Computed values

## p(2×2)-O/Ir(111) (0.25 ML, fcc hollow), N atom (bonded to 2 C and Al; one of 3 alike) of intact adsorbed Al(NMe2)3, 0.98 nm⁻² coverage
RPBE ΔSCF on r²SCAN+rVV10 geometries results
remark: its lab check passed, but had no case like this
N 1s BE (vs. E_F, one-point calibration to experiment): 397.75 eV

## uncovered (111) face of nickel, N atom (in NH2; bonded to 2 H, and to 2 Ni of the surface) of the adsorbed product of the step NH3 → NH2* + H* (NH3 dissociates at a bond to H), 1.20 nm⁻² coverage
PBEsol ΔSCF on r²SCAN+rVV10 geometries results
remark: the product may have lower forms
N 1s BE (vs. E_F, one-point calibration to experiment): 397.87 eV

## uncovered (111) face of aluminum, N atom (in C6H18N3Sn; bonded to 2 C and Sn, and to Al of the surface; one of 2 alike) of reacted Sn(NMe2)4 (split into C6H18N3Sn (on Al) and C2H6N (on Al)), 0.91 nm⁻² coverage
PBEsol ΔSCF on r²SCAN+rVV10 geometries results
remark: its lab check passed, but had no case like this; other products may be lower
N 1s BE (vs. E_F, one-point calibration to experiment): 398.26 eV

## amorphous ZrO2 between TiN(001) electrodes with 5.2 more O per nm², N atom (bonded to 5 Ti at 2.06 to 2.15 Å; 3.1 Å from the defect's centre; in the electrode's outer plane) at N on O's site (2.0 Å into the amorphous ZrO2 from the electrode's outer plane) in a stack
r²SCAN ΔSCF results
remark: atoms' shifts narrowly missed their lab check; one small model of the interface
Fermi-level-referenced N 1s binding energy (calibrated with one measured line): 396.35 eV
N 1s binding energy shift with respect to the average peak position within the electrode without the defect: -0.93 eV

## bare Cu(100), N atom (in C6H18N3Ti; bonded to 2 C and Ti, and to Cu of the surface) of the adsorbed product of the step Ti(NMe2)4 → Ti(NMe2)3* + NMe2*, coverage 0.99 per nm²
PBEsol ΔSCF on r²SCAN+rVV10 geometries results
remark: its lab check passed, but had no case like this; the product may have lower forms
N 1s BE (vs. E_F, one-point calibration to experiment): 398.63 eV

## F-terminated amorphous HfO₂ (6.7 F nm⁻²), N atom (bonded to 2 H and N, and to Hf of the surface; one of 2 alike) of intact adsorbed N2H4, 0.84 nm⁻² coverage
r²SCAN ΔSCF on r²SCAN+rVV10 geometries results
remark: its lab check passed, but had no case like this; one small patch, and a learned potential made the glass; the surface is metastable, as it has a lower form; a bond of the surface opens
N 1s BE (vs. E_vac of the adsorbate-free surface, one-point calibration to experiment): 407.46 eV

## bare m-ZrO₂(1̄11) surface, N atom (in C12H29N3Ta; bonded to C and Ta, and to Zr of the surface) of reacted Ta(NtBu)(NEt2)3 (split into C12H29N3Ta (on O and Zr) and C4H10N (on Zr)), 0.56 nm⁻² coverage
PBEsol ΔSCF on r²SCAN+rVV10 geometries results
remark: its lab check passed, but had no case like this; other products may be lower
N 1s BE (vs. E_vac of the adsorbate-free surface, one-point calibration to experiment): 402.37 eV

## (101̄0)-oriented GaN whose outermost Ga atoms each carry one NH₂ and whose outermost N atoms each carry one H, surface N atom (bonded to 2 H and Ga, and to Mo of the adsorbate; 0.1 Å above the adsorbate-free surface's top heavy atom) beside intact adsorbed MoO2Cl2, 1.01 nm⁻² coverage
r²SCAN ΔSCF on r²SCAN+rVV10 geometries results
remark: its lab check passed, but had no case like this
N 1s BE (vs. E_vac of the adsorbate-free surface, one-point calibration to experiment): 402.29 eV
N 1s chemical shift referenced to the substrate's own N 1s line: 1.22 eV
N 1s initial-state shift vs. the substrate line: -0.03 eV
final-state contribution to the N 1s core-level shift relative to the substrate peak: 1.25 eV

## bare C54-TiSi2(001), N atom (bonded to 2 C and Zr) of intact adsorbed Zr(NMe2)4, coverage 0.64 per nm²
PBEsol ΔSCF on r²SCAN+rVV10 geometries results
remark: its lab check passed, but had no case like this; the thin slab distorts; the surface is metastable, as it has a lower form; a bond of the surface opens; the hole is probably overscreened in this small cell; a charge-transfer final state, so the main line may lie higher
N 1s BE (vs. E_F, one-point calibration to experiment): 398.37 eV

## TiN(001)/a-HfO₂/TiN(001) MIM structure, N atom (bonded to 3 Hf at 2.03 to 2.15 Å and 1 Ti at 2.14 Å; 0.1 Å from the defect's centre; 2.1 Å into the amorphous HfO2 from the electrode's outer plane) at an O vacancy (2.2 Å into the amorphous HfO2 from the electrode's outer plane) in a stack
PBEsol ΔSCF on r²SCAN geometries results
remark: atoms' shifts narrowly missed their lab check; one small model of the interface; the stack has a lower, rebuilt form; includes a wider rearrangement of the stack; atoms move off their sites
Fermi-level-referenced N 1s binding energy (calibrated with one measured line): 396.97 eV
N 1s binding energy shift with respect to the average peak position within the electrode without the defect: -0.39 eV
nitrogen 1s chemical shift excluding final-state screening, referred to the average photoemission line inside the electrode when the defect is not present: -0.89 eV
final-state (FS) part of the nitrogen 1s photoemission shift from the average line inside the electrode before the defect is introduced: 0.50 eV

## NH₂/H-terminated Si(100)-(2×1) (one of each per dimer, all NH₂ on the same side of the dimer row), surface N atom (bonded to H and Si, and to Si of the adsorbate; donating an H bond to N; 0.1 Å below the adsorbate-free surface's top heavy atom) beside the adsorbed product of the step N-H* + SiH2Cl2 → N-SiH2Cl* + HCl, 0.85 nm⁻² coverage
HSE06 ΔSCF on r²SCAN+rVV10 geometries results
remark: its lab check passed, but had no case like this; the product may have lower forms
N 1s BE (vs. E_vac of the adsorbate-free surface, one-point calibration to experiment): 402.07 eV

## β-Si₃N₄(0001) surface with 6.0 NH₂ and 6.0 NH groups per nm², surface N atom (bonded to 2 H and Si, and to Ni of the adsorbate; donating an H bond to N; level with the adsorbate-free surface's top heavy atom) beside the adsorbed product of the step Ni(CO)4 → Ni(CO)3* + CO, 0.67 nm⁻² coverage
r²SCAN ΔSCF on r²SCAN+rVV10 geometries results
remark: its lab check passed, but had no case like this; the product may have lower forms
N 1s BE (vs. E_vac of the adsorbate-free surface, one-point calibration to experiment): 402.45 eV
N 1s chemical shift referenced to the substrate's own N 1s line: 2.03 eV
N 1s initial-state shift vs. the substrate line: 1.50 eV
final-state contribution to the N 1s core-level shift relative to the substrate peak: 0.53 eV